r2SCAN ΔSCF predicts that an In atom (with a share of the trapped electrons; neighbours O at 2.14, 2.22, 2.27, 2.42 and 2.45 Å; nearest metal Zn at 3.02 Å; 3.4 Å from the defect) at an O vacancy holding one H (charge -1; as H on metal; the missing O was bonded to 2 In, 1 Ga and 1 Zn; nearest metals Zn at 1.9 Å, In at 2.3 Å, In at 2.3 Å, Ga at 2.5 Å and In at 3.4 Å) in amorphous oxide with a metal composition of In:Ga:Zn = 1:2:1 (remark: not checked against measurements; a learned potential made the glass; it may ionize in a larger cell; metals trap two of the electrons, and in HSE06 such forms are almost never as stable as charge +1; without the cell's charged background, about 0.2 eV higher per unit of positive charge) has an indium 3d core-level binding energy minus its mean value in the film without defects of -0.88 eV.
transition-state theory on r2SCAN+rVV10 predicts that an isolated Bi adatom at the A step of stepped Ag(111) (square microfacet) (remark: this method missed its lab check on barriers; only a scale, as the barrier is under 3 kT) has a terrace diffusion hop rate per path at 25 °C of 8.7e+10 s⁻¹, a terrace diffusion hop rate per path at 100 °C of 1.5e+11 s⁻¹, a terrace diffusion hop rate per path at 250 °C of 2.8e+11 s⁻¹ and a terrace diffusion hop rate per path at 400 °C of 4e+11 s⁻¹.
ωB97M-V/SMD//B3LYP-D4 with no outer waters predicts that the neutral complex [Fe(C<sub>2</sub>H<sub>4</sub>NO<sub>2</sub>)(OH)(H<sub>2</sub>O)<sub>3</sub>] in water (octahedral, quintet, ligand bound by 1 amine N and 1 carboxyl O; ligand, in any protonation state: glycinate) has an IAO charge on Fe of 1.38 e, an IAO partial charge summed over the glycinate ligand of -0.78 e, an average intrinsic atomic orbital (IAO) charge per coordinated water molecule of 0.06 e, an OH ligand charge (IAO) of -0.79 e, a q<sub>IAO</sub>(most positive H) of 0.426 e and a Fe atomic spin density of 3.76.
transition-state theory on HSE06-D3(BJ)//r2SCAN+rVV10 predicts that the etch step *Si + *NH2 + HBr(g) → *Si-Br + NH3(g) (HBr turning NH2 into NH3; once the site has reacted with 2 HBr) on pristine (0001) facet of β-phase Si<sub>3</sub>N<sub>4</sub> (simulation cell of 1.50 nm²) (remark: not checked against measurements; the surface is metastable, as it has a lower form) has a log10 of the reaction rate per free site in s⁻¹ from the gas phase at 1 Torr and 600 °C of 4.2, a log base 10 of the per-second reaction rate constant of the adsorbed species at 25 °C of 1.8, a log base 10 of the per-second reaction rate constant of the adsorbed species at 250 °C of 6.6 and a log base 10 of the per-second reaction rate constant of the adsorbed species at 600 °C of 9.2.
optB88-vdW//rev-vdW-DF2 gives CH<sub>4</sub> on Si-terminated CoSi<sub>2</sub>(111) with a preadsorbed CH<sub>3</sub> density of 5.4 × 10¹⁴ cm⁻² (in-plane cell area 1.12 nm²) (remark: the same calculation in rev-vdW-DF2 missed its lab check on clean surfaces; the surface itself rearranges) a ΔE<sub>ads</sub> (negative for stable adsorption) of -0.22 eV and an adsorption energy difference from the bare surface (positive if weaker) of -0.06 eV.
r2SCAN predicts that Co substitution for Al at the Al-terminated θ-CuAl<sub>2</sub>(001) ∥ Ta-terminated WC-type TaN(0001) CSL interface (substituting on the most open Al site, one solute atom per 1.08 nm², matched at 3:15 surface cells, rotated by 15°, TaN strained by 0.1% and -3.7%) (remark: not checked against measurements; an idealized interface, with no sites tried inside the TaN; a lower, rearranged form isn't counted) has a bulk-to-segregation-site energy difference for the solute, substitutional in bulk CuAl<sub>2</sub> as reference (negative = exothermic segregation) of -0.35 eV.
r2SCAN gives vacancy-assisted silver migration in cubic ScAl (Pm-3m) (substitutional on the Al site, paired with V_Al) (remark: this method missed its lab check; the whole cell distorts, so it may depend on the cell's size; an upper bound) a Q at fixed vacancy concentration of 2.73 eV.
HISS gives N substituting for O near the SiO<sub>2</sub>/GaN interfaces on both polar faces (1.2 Å into the amorphous SiO2 from interface 2, the N face, (000-1), of GaN against SiO2, at a site bonded to 2 Si, Fermi level at the VBM of GaN, against N2 molecules and O2 molecules) (remark: one site in one model; not checked against measurements) a formation energy for a defect charge of 0 of 4.17 eV and a formation energy for a defect charge of -1 of 6.28 eV.
rev-vdW-DF2 gives the reaction 1/2 [Cu(Me-amd)]2(g) + 1/2 B2H6(g) → Cu(s) + BH2N(C(CH3)(NCH3))(CH3)(g) + 1/2 H2(g) (Me-amd: N,N'-dimethylacetamidinate) (remark: this method missed its lab check, putting depositions too far uphill) an electronic reaction energy ΔE<sub>r</sub> of -1.13 eV, a Gibbs free energy change at 200 °C for gaseous reactants and products each at 1 bar of -1.57 eV, a Gibbs free energy change at 300 °C for gaseous reactants and products each at 1 bar of -1.65 eV and a Gibbs free energy change at 400 °C for gaseous reactants and products each at 1 bar of -1.73 eV.
HISS predicts that a rhodium-for-gallium substitution (RhGa) in 3C-GaP (total magnetic moment 2 μB for q = 0 and 3 μB for q = -1, metastable configuration at q = 0) (remark: such values missed their lab check) has a reorganization energy in charge state 0, from the optimized geometry of charge state -1 of 0.21 eV, a Huang–Rhys factor in charge state 0, starting from the geometry of charge state -1 of 9.6, an effective vibrational energy ħΩ of the charge 0 state along the 0/-1 configuration coordinate of 20 meV, a reorganization energy in charge state -1, from the optimized geometry of charge state 0 of 0.22 eV, a Huang–Rhys factor in charge state -1, starting from the geometry of charge state 0 of 9.8 and an effective vibrational energy ħΩ of the charge -1 state along the 0/-1 configuration coordinate of 21 meV.
PBEsol on HSE06 geometries predicts that the hafnium-phosphorus pair (HfSi–PSi) in α-quartz SiO<sub>2</sub> (P3<sub>2</sub>21) (charge 0, spin 1/2, about C1 symmetry, nucleus: P with 4 O at 1.58 to 1.73 Å, part of the defect and with the most spin) (remark: this charge is never the stable one) has a spin-up minus spin-down electron count in the atom's Voronoi cell of 0.520 electrons.
r2SCAN gives a Ga atom (bonded to 4 O; 3.67 Å from the defect) at an O vacancy with one H 2.2 Å away (charge -1; as H on metal; the missing O was bonded to 1 In, 1 Ga and 1 Zn; the metals nearest to the vacant site are In at 1.6 Å, Ga at 1.7 Å, Zn at 2.5 Å, Zn at 2.7 Å and Ga at 3.7 Å) in amorphous InGaZnO<sub>4</sub> (remark: not checked against measurements; a learned potential made the glass; metals trap two of the electrons, and in HSE06 such forms are almost never as stable as charge +1; without the cell's charged background, about 0.2 eV higher per unit of positive charge; with the core hole its sign may differ) an initial-state Ga 1s binding energy relative to the average for gallium in the defect-free film of -0.46 eV and an initial-state Ga 1s core-level shift (CLS) from the same atom's binding energy in the pristine structure of 0.01 eV.
r2SCAN predicts that a Ga atom (bonded to 5 O at 1.88 to 2.05 Å) in a-InGaO (In:Ga = 3:1) (pristine, quenched model 6) (remark: such values missed their lab check; a learned potential made the glass; the sign means little, as η is near 1) has a gallium-71 quadrupolar coupling C_Q of -19.8 MHz and an EFG asymmetry parameter η of 0.96.
HSE06-D3(BJ)//r2SCAN+rVV10 gives the ligand transfer F* + HfCl4 → Cl* + HfFCl3, which hands Cl to a top Li atom (originally bonded to 5 F) on LiF(100) (1.18 nm² cell) (remark: not checked against measurements) an E<sub>ads</sub> of the reactant prior to reaction (more negative = stronger binding) of -1.30 eV and an energy of reaction between the separated reactants and the separated products of -0.02 eV.
HSE06 predicts that the aluminum-gallium pair (AlSn–GaSn) in rutile SnO<sub>2</sub> (P4<sub>2</sub>/mnm) (charge -1, spin 1/2, about Cs symmetry, nucleus: Sn with 6 O at 2.06 to 2.10 Å, 3.69 Å from the atom with the most spin) (remark: the isotropic part lacks core polarization) has a ¹¹⁹Sn isotropic hyperfine parameter of 14.9 MHz and an axial component b of the tin-119 hyperfine tensor (A∥ = A<sub>iso</sub> + 2b) of -0.44 MHz.
PBEsol (partly with r2SCAN force constants) + T-matrix and Boltzmann transport gives a phosphorus-for-oxygen substitution (PO) in monoclinic HfO<sub>2</sub> (P2<sub>1</sub>/c) (O_3c site, defect charge -1, off-site relaxation of P, n<sub>def</sub> = 1×10²⁰ cm⁻³, without scattering by free carriers) (remark: the same calculation in r2SCAN missed its lab check on dopants that give free carriers; the defect's scattering is probably a little low; the host's anharmonic force constants fit less well than usual) a ⟨τ<sub>ph</sub>-def⁻¹⟩ at 1.5 THz (IFC perturbation only) of 6.4 ns⁻¹, a ⟨τ<sub>ph</sub>-def⁻¹⟩ at 2 THz (IFC perturbation only) of 39 ns⁻¹, a ⟨τ<sub>ph</sub>-def⁻¹⟩ at 3 THz (IFC perturbation only) of 73 ns⁻¹, a ⟨τ<sub>ph</sub>-def⁻¹⟩ at 4 THz (IFC perturbation only) of 75 ns⁻¹, a ⟨τ<sub>ph</sub>-def⁻¹⟩ at 6 THz (IFC perturbation only) of 120 ns⁻¹ and a ⟨τ<sub>ph</sub>-def⁻¹⟩ at 8 THz (IFC perturbation only) of 130 ns⁻¹.
RPBE on r2SCAN geometries gives a gallium-for-carbon substitution (GaC) in cubic NbC (Fm-3m) (remark: not checked against measurements; the ideal crystal is unstable in this method) a heat of solution of gallium (references: bulk Ga, diamond-phase carbon) of 3.63 eV.
r2SCAN-D4/SMD//B3LYP-D4 predicts that the aqueous cleavage of the Al-As bond of Al(OH)2(H2O)-AsH2 (a cluster model of AlAs) by acid hydrolysis with H3O⁺ (3 further explicit waters, etchant at 1 mol/L, hydrolysis) (remark: this method missed its lab check; the change with temperature is unreliable; the metal has fewer neighbors than in many solids, so may react far more easily than its film; the metal may hold too few waters; ωB97M-V's barriers on metals are below measured ones) has a log10 of the Eyring rate constant per bond (s⁻¹) at 80 °C and 1 M etchant of 5.9 and a log10 of the Eyring rate constant per bond (s⁻¹) at 160 °C and 1 M etchant of 6.2.
HSE06 on r2SCAN geometries gives an In atom (neighbours O at 2.09, 2.16, 2.16, 2.31 and 2.57 Å; nearest metal Ga at 3.18 Å; 2.05 Å from the defect) with the most spin in its sphere at an O vacancy with one H 3.6 Å away (charge 0; as H on metal; the missing O was bonded to 1 In, 1 Ga and 2 Zn; the metals nearest to the vacant site are In at 2.0 Å, In at 2.0 Å, Zn at 2.1 Å, Ga at 2.6 Å and Zn at 3.3 Å) in amorphous oxide with a metal composition of In:Ga:Zn = 1:1:2 (remark: a learned potential made the glass; it may ionize in a larger cell; this form is never the stable one in HSE06) a s-orbital spin population in the atom's PAW sphere of 0.078 electrons, a spin-up minus spin-down p occupancy of the atom's PAW sphere of 0.041 electrons and a d contribution to the atomic spin moment inside the PAW sphere of 0.011 electrons.
r2SCAN predicts that the hafnium-nitrogen pair (Hf<sub>Al</sub>–N<sub>i</sub>) in wurtzite AlN (P6<sub>3</sub>mc) (ground-state configuration in each charge state) (remark: not checked against measurements) has an Ω<sub>rel</sub> for q = -2 with E<sub>F</sub> at the valence-band maximum of 17.2 Å3, a relaxation volume in charge state -2 with the Fermi level at the conduction band minimum of 3.7 Å3, a dΔE_f/dε for (001) in-plane biaxial strain (positive in tension), q = -2, ε<sub>F</sub> = 0 at the VBM of -661 meV/%, a rate of change of the formation energy with uniaxial-stress tensile strain along [100], q = -2, Fermi energy at the valence band edge, lowest value over orientations of -258 meV/% and an upper limit over orientations of the formation energy vs. tensile strain slope, uniaxial stress along [100], charge -2, Fermi energy at the valence band edge of -191 meV/%.
optB88-vdW//rev-vdW-DF2 gives the reaction N2H4* → 2 NH2* on Rh(111) precovered with 1.9 (MeCp) per nm² (in-plane cell area 1.57 nm²) (remark: the same calculation in rev-vdW-DF2 missed its lab check on clean surfaces' barriers) an E<sub>TS</sub> − E<sub>IS</sub>, with the adsorbed reactant as initial state of 0.37 eV and a reverse barrier height, E<sub>b</sub>,rev, from products at infinite separation on the surface of 1.74 eV.
ωB97X-D3(BJ) predicts that the transition state of the gas-phase abstraction W(CH3)6 + H → W(CH2)(CH3)5 + H2 (doublet path) has a bond-breaking C···H distance of 1.33 Å, a MBO of the breaking C–H bond of 0.49, a forming H–H bond length of 0.97 Å and a Mayer bond order of the nascent H–H bond of 0.43.
r2SCAN predicts that an O atom (bonded to 1 In, 1 Ga and 1 Zn at 1.83 to 2.15 Å) in amorphous oxide with a metal composition of In:Ga:Zn = 3:2:1 (pristine, quenched model 3) (remark: such values missed their lab check; a learned potential made the glass) has a ¹⁷O quadrupole coupling C_Q (eQV_zz/h) of 4.74 MHz and an EFG asymmetry parameter η of 0.42.
rev-vdW-DF2 gives MoF<sub>6</sub>(ads) on Si-precovered Mo(321) with an Si areal density of 5.4 × 10^14 cm⁻² (in-plane cell area 1.11 nm²) (remark: this method missed its lab check on clean surfaces) a ΔE<sub>ads</sub> (negative for stable adsorption) of -2.01 eV.
DD-PBE0 on HSE06 geometries predicts that a manganese-for-titanium substitution (MnTi) in tetragonal SrTiO<sub>3</sub> (I4/mcm) (charge -2, spin 5/2, about Ci symmetry, nucleus: Ti with 6 O at 1.81 to 2.03 Å, 3.88 Å from the atom with the most spin, mean of 4 alike) (remark: not checked against measurements; some of the distortion may be the host's own) has a nuclear quadrupole coupling constant C<sub>Q</sub> of ⁴⁷Ti of -24.1 MHz.
r2SCAN gives a Ga atom (bonded to 4 O; 2.73 Å from the defect) at an O vacancy (charge +2; the missing O was bonded to 3 Ga; nearest metals Ga at 2.6 Å, Ga at 2.7 Å, Ga at 2.8 Å, Ga at 3.0 Å and Ga at 3.4 Å) in amorphous Ga-Zn oxide (Ga:Zn = 5:1) (remark: not checked against measurements; a learned potential made the glass; without the cell's charged background, about 0.2 eV higher per unit of positive charge; with the core hole its sign may differ) an initial-state Ga 1s binding energy relative to the average for gallium in the defect-free film of 0.16 eV and an initial-state Ga 1s core-level shift (CLS) from the same atom's binding energy in the pristine structure of -0.08 eV.
RPBE predicts that the carbon-vacancy pair (CS–VS) in 2H-WS<sub>2</sub> (2H polytype, at the measured lattice, charge 0, C3v symmetry, local vibrational mode: the 2nd highest of 2) has a vibrational frequency in the harmonic approximation of 564 cm⁻¹.
HSE06 on r2SCAN geometries predicts that an In atom (bonded to 5 O; to 4 O without the defect; 3.61 Å from the defect) at interstitial H (charge -1; as a hydroxyl; nearest metals In at 2.6 Å, In at 2.7 Å, In at 2.8 Å, In at 3.5 Å and In at 3.6 Å) in amorphous In<sub>2</sub>O<sub>3</sub> (remark: such values missed their lab check, which had only other elements; a learned potential made the glass; the structure isn't a minimum in HSE06; it may ionize in a larger cell; metals trap two of the electrons, and in HSE06 such forms are almost never as stable as charge +1; includes a lasting rearrangement of the glass) has a QCC C_Q for In-115 of -211 MHz.
optB88-vdW on rev-vdW-DF2 geometries gives an ordered monolayer of the thiol C10H5F17S (R-SH → RS* + ½ H2, R = 1H,1H,2H,2H-perfluorodecyl) on uncoated TiC(100) substrate (packing density 2.68 molecules/nm², 1 per supercell) (remark: not checked against measurements) a reaction energy per molecule relative to the uncoated surface and gas-phase molecules (negative = favorable) of -2.03 eV.
r2SCAN+rVV10 predicts that the reaction F* + SiF3* → SiF4 (ligand's removal by a reducing agent's fragment; following SiF4 → SiF3* + F*; the grafted Si is bonded to three W of the surface) on clean (110) surface of W (A = 1.13 nm² per surface cell) (remark: not checked against measurements; the saddle covers only part of the step) has an activation energy barrier (E<sub>a</sub>) of 0.67 eV and a backward barrier from an intermediate of 0.50 eV.
optB88-vdW//rev-vdW-DF2 gives Al(CH<sub>3</sub>)<sub>2</sub>* on F-precovered Al-terminated γ-TiAl(110) (17.5 F per nm²) (in-plane cell area 1.37 nm²) (remark: the same calculation in rev-vdW-DF2 missed its lab check on clean surfaces; the surface itself rearranges; the layer has a lower arrangement that the search missed; the search may have missed a lower arrangement of the layer; may include a further rebuilding of the surface) an E<sub>f</sub> [reference phases: Al(s), CH<sub>4</sub>(g), H<sub>2</sub>(g)] of -0.28 eV.
optB86b-vdW on r2SCAN geometries gives chromium hopping between interstitial positions in tetragonal Nb<sub>4</sub>N<sub>3</sub> (I4/mmm) (remark: not checked against measurements) a migration energy for three-dimensional diffusion of 2.56 eV and a transition-state solution energy of Cr, highest saddle, vs. elemental bulk Cr of 7.39 eV.